Computed values

Q: What does r2SCAN+rVV10 give for CdSc2Te4 (Fd-3m)?
A: The density ρ is 5.33 g/cm³, the formation energy ΔEcp relative to the most competing phases is 8 meV per atom and the cohesive energy is 3.97 eV/atom.

Q: What does r2SCAN+rVV10 give for the Na-Sr-Bi compound NaSrBi2 (P4/nmm, tetragonal)?
A: The density ρ is 6.50 g/cm³, the formation energy ΔEcp relative to the most competing phases is 126 meV per atom, the cohesive energy is 2.63 eV/atom and the DOS at EF is 0.46 per eV per atom.

Q: What does r²SCAN give for ordered Cs0.25Na0.75Li3GeO4 (I4/m, tetragonal)?
A: The density ρ is 3.44 g/cm³, the formation energy ΔEcp relative to the most competing phases is 1 meV per atom and the cohesive energy is 4.41 eV/atom.

Task: estimate the r²SCAN result for Zn7RuO2(O2)7 (P1).
Answer: density ρ 5.77 g/cm³ and cohesive energy 3.44 eV/atom

Task: estimate the r²SCAN result for HoNiAl4 (Cmcm).
Answer: density ρ 5.45 g/cm³, formation energy ΔEcp relative to the most competing phases -3 meV per atom and DOS at EF 0.32 per eV per atom

Q: What does r²SCAN give for Ga2O9Si3 (P63/mcm, hexagonal)?
A: The density ρ is 3.97 g/cm³, the formation energy ΔEcp relative to the most competing phases is 270 meV per atom and the cohesive energy is 5.65 eV/atom.

Q: What does r²SCAN give for Li3Ca2 (Fdd2)?
A: The density ρ is 1.12 g/cm³, the formation energy ΔEcp relative to the most competing phases is 21 meV per atom, the cohesive energy is 1.78 eV/atom and the DOS at EF is 0.70 per eV per atom.

Q: What does r²SCAN give for silver phosphide (Ag2P3) (C2/m, monoclinic)?
A: The density ρ is 5.24 g/cm³, the formation energy ΔEcp relative to the most competing phases is 14 meV per atom and the cohesive energy is 3.21 eV/atom.
In experiments on Ag2P3 (phase not stated), the density is 4.63 g/cm³ (293 K).

Q: What does r²SCAN give for the Sc-Mg compound Sc2Mg (Cmcm, orthorhombic)?
A: The density ρ is 2.64 g/cm³, the formation energy ΔEcp relative to the most competing phases is 6 meV per atom, the cohesive energy is 3.28 eV/atom and the DOS at EF is 0.88 per eV per atom.

Q: What does LDA give for cobalt nickel germanide (CoNi12Ge3) (P4/mmm, tetragonal)?
A: The density ρ is 9.71 g/cm³, the formation energy ΔEcp relative to the most competing phases is 27 meV per atom and the DOS at EF is 0.80 per eV per atom.

Q: What does r²SCAN give for strontium rhodium tin antimonide (SrRh2SnSb) (P4/nmm, tetragonal)?
A: The density ρ is 8.06 g/cm³, the formation energy ΔEcp relative to the most competing phases is -8 meV per atom, the cohesive energy is 4.45 eV/atom and the DOS at EF is 0.72 per eV per atom.

Task: estimate the r²SCAN result for dysprosium silver telluride (DyAgTe2) (P-421m, tetragonal).
Answer: density ρ 7.35 g/cm³ and formation energy ΔEcp relative to the most competing phases 3 meV per atom
Experiment gives it a density of 7.5 g/cm³ (tetragonal, AgGdTe2 type, X-ray).

Q: What does optB86b-vdW give for Pd2Se3 (Pmmn)?
A: The density ρ is 6.31 g/cm³, the formation energy ΔEcp relative to the most competing phases is 56 meV per atom and the DOS at EF is 0.11 per eV per atom.

Task: estimate the r2SCAN+rVV10 result for hafnium titanium carbide (Hf2TiC2) (Fddd, orthorhombic).
Answer: density ρ 10.23 g/cm³, formation energy ΔEcp relative to the most competing phases 27 meV per atom, cohesive energy 7.66 eV/atom and DOS at EF 0.41 per eV per atom

Q: What does r2SCAN+U give for MnO48Si16W7 (C2, monoclinic)?
A: The density ρ is 4.82 g/cm³ and the formation energy ΔEcp relative to the most competing phases is 95 meV per atom.

Task: estimate the r2SCAN+rVV10 result for gallium aluminum telluride (GaAlTe3) (Cc, monoclinic).
Answer: density ρ 5.07 g/cm³, formation energy ΔEcp relative to the most competing phases 2 meV per atom and cohesive energy 3.31 eV/atom

Q: What does r²SCAN give for aluminium nitride?
A: The density ρ is 3.27 g/cm³, the formation energy ΔEcp relative to the most competing phases is -1623 meV per atom and the cohesive energy is 5.82 eV/atom.
Experimentally, AlN (P63mc) has a density of 3.3 g/cm³ (wurtzite, 298 K) and a cohesive energy of 263.6 kcal/mol.

Q: What does r2SCAN+rVV10 give for ordered BiSbTe1.5Se1.5 (R3m, rhombohedral)?
A: The density ρ is 6.83 g/cm³, the formation energy ΔEcp relative to the most competing phases is 3 meV per atom and the cohesive energy is 2.90 eV/atom.

Task: estimate the HSE06 result for B2La3N3 (P2/m, monoclinic).
Answer: density ρ 6.43 g/cm³ and formation energy ΔEcp relative to the most competing phases 43 meV per atom

Task: estimate the r²SCAN result for titanium niobium carbide (Ti5NbC3) (C2/m, monoclinic).
Answer: density ρ 5.09 g/cm³, formation energy ΔEcp relative to the most competing phases 61 meV per atom, cohesive energy 6.55 eV/atom and DOS at EF 0.72 per eV per atom

Q: What does r2SCAN+rVV10 give for Y2HfS5 (Pnma)?
A: The density ρ is 5.36 g/cm³, the formation energy ΔEcp relative to the most competing phases is -13 meV per atom and the cohesive energy is 6.05 eV/atom.

Task: estimate the r²SCAN result for strontium hafnium silicide (SrHf15Si16) (Cm, monoclinic).
Answer: density ρ 9.60 g/cm³, formation energy ΔEcp relative to the most competing phases 77 meV per atom, cohesive energy 6.13 eV/atom and DOS at EF 0.28 per eV per atom

Q: What does r2SCAN+rVV10 give for wurtzite indium(III) phosphide?
A: The density ρ is 4.75 g/cm³, the formation energy ΔEcp relative to the most competing phases is -247 meV per atom and the cohesive energy is 3.44 eV/atom.
In experiments on InP (F-43m), the cohesive energy is 630 kJ/mol, or 3.26 eV per atom (heats of formation). In experiments on InP (cubic, F-43m), the density is 4.79 g/cm³.

Task: estimate the r²SCAN result for Ti4Ga3Ge5 (I-4m2).
Answer: density ρ 6.63 g/cm³, cohesive energy 4.32 eV/atom and DOS at EF 0.458 per eV per atom